Computed values

amorphous InGaZnO₄ quenched at 3 K/ps, O atom (bonded to 2 In and 1 Zn; 3.02 Å from the defect) at interstitial H (charge +1; as a hydroxyl; nearest metals Ga at 2.5 Å, Ga at 2.6 Å, In at 2.6 Å, In at 2.7 Å and In at 2.7 Å) by LAK on r2SCAN geometries (remark: such values missed their lab check; a learned potential made the glass) → ¹⁷O quadrupolar coupling constant C_Q 3.96 MHz